Computed values

Within DFT (PBE), Ti2SiGe (C2/m) (+2% biaxial strain in the (001) plane) (remark: without LO-TO splitting) is found to have a top zone-centre optical mode of 320 cm^-1.
Within RPBE, L12 SnPd3 (remark: without LO-TO splitting) is found to have a top zone-centre optical mode of 181 cm^-1.